Simulation summary

Ti4NbZn [C2/m] by r2SCAN => nearest-neighbour Ti–Ti distance 2.75 Å, minimum Ti–Zn interatomic distance 2.77 Å, minimum Ti–Nb interatomic distance 2.82 Å
orthorhombic ordered CaGa0.5Al0.5 [Cmcm, No. 63] by r2SCAN => R(450 nm) 54 %, R(550 nm) 57 %, R(633 nm) 60 %, R(650 nm) 61 %
monoclinic thallium cerium bromide Tl3CeBr6 [P21/c, No. 14] by r²SCAN+U => avg. Bader vol. (Tl) 33.8 Å^3, avg. Bader vol. (Ce) 21.0 Å^3, avg. Bader vol. (Br) 41.6 Å^3
rhombohedral CaMn(SeO4)2 [R-3, No. 148] by r²SCAN+U shifted to the HSE06 gap => direct optical absorption onset E_onset at 1 μm⁻¹ 4.93 eV, calculated onset energy in excess of the band gap E_g 1.02 eV, direct optical absorption onset E_onset at 10 μm⁻¹ 5.63 eV, absorption coefficient at 589 nm from direct transitions 0.00 per μm, ideal solar cell efficiency for a 0.5 μm thick absorber with direct absorption only 0.0 %